Simulation summary

- AcNiSi [P4/nmm]: r²SCAN+rVV10 net spin moment 0.00 Bohr magnetons per atom
- Ta₂CuPS₂ [P6₃mc]: DFT-r2SCAN net spin moment 0.00 Bohr magnetons per atom
- Ti₆Sr₇GeO₂₁ [R3̄]: DFT-r2SCAN net spin moment 0.00 Bohr magnetons per atom
- IrSb [P63/mmc]: DFT-r2SCAN net spin moment 0.00 Bohr magnetons per atom
- AlGaNd₂O₆ [P2₁/c]: DFT-r2SCAN (remark: 4f moments left out) net spin moment 0.00 Bohr magnetons per atom
- HfYSi [I4/mmm]: DFT-r2SCAN net spin moment 0.37 Bohr magnetons per atom
- MgAl2O4 spinel [Fd-3m]: r²SCAN+rVV10 net spin moment 0.00 Bohr magnetons per atom
- CaAl4O7 [C2/c]: r²SCAN+rVV10 net spin moment 0.00 Bohr magnetons per atom
- RbTh3As4 [R-3m]: DFT-PBE net spin moment 0.00 Bohr magnetons per atom
- MgLiH₃ [R32]: DFT-r2SCAN net spin moment 0.00 Bohr magnetons per atom
- Pd₂TlS₃ [R3̄m]: r²SCAN+rVV10 net spin moment 0.00 Bohr magnetons per atom
- Y2AlGe [Amm2]: DFT-PBE net spin moment 0.00 Bohr magnetons per atom
- SnP₂O₆ [C2]: r²SCAN+rVV10 net spin moment 0.00 Bohr magnetons per atom
- CuInSnS4 [Imma]: r²SCAN+rVV10 net spin moment 0.00 Bohr magnetons per atom
- CaMgS2 [R-3m]: DFT-r2SCAN net spin moment 0.00 Bohr magnetons per atom
- Ba₃BO₃P [P6₃/mmc]: DFT-r2SCAN net spin moment 0.00 Bohr magnetons per atom
- Zr₄RbN₅ [P6₃mc]: r²SCAN+rVV10 net spin moment 0.00 Bohr magnetons per atom
- Cs2Cl [R-3m]: vdW-DF-cx net spin moment 0.00 Bohr magnetons per atom
- ScAlO3 perovskite [Pnma]: DFT-PBEsol net spin moment 0.00 Bohr magnetons per atom
- Li₃TeI [P3̄m1]: r²SCAN+rVV10 net spin moment 0.00 Bohr magnetons per atom
- AuLu₈Na₇S₁₆ [P2]: DFT-r2SCAN net spin moment 0.00 Bohr magnetons per atom
- InPd₂Ca [Fm3̄m]: DFT-PBE net spin moment 0.00 Bohr magnetons per atom
- Cu₃CsO₂ [P3̄m1]: r²SCAN+rVV10 net spin moment 0.00 Bohr magnetons per atom
- OsTa₂ [P4/nmm]: DFT-r2SCAN net spin moment 0.00 Bohr magnetons per atom
- ThPt [Cmcm]: DFT-r2SCAN net spin moment 0.00 Bohr magnetons per atom
- SnHfGeO₆ [P312]: DFT-r2SCAN net spin moment 0.00 Bohr magnetons per atom
- Os₂TiSi₂ [I4/mmm]: DFT-r2SCAN (remark: the magnetic order is undecided) net spin moment 0.13 Bohr magnetons per atom
- Na₉N₃Cl₈ [C2/m]: DFT-r2SCAN net spin moment 0.00 Bohr magnetons per atom
- HfSnP₂O₈ [C2/c]: DFT-r2SCAN net spin moment 0.00 Bohr magnetons per atom
- InRu₂Th₂ [P4/mbm]: DFT-r2SCAN net spin moment 0.00 Bohr magnetons per atom
- ScGaS3 [R-3m]: HSE06+D3 net spin moment 0.00 Bohr magnetons per atom
- Al₂SeS₂ [R3̄m]: r²SCAN+rVV10 net spin moment 0.00 Bohr magnetons per atom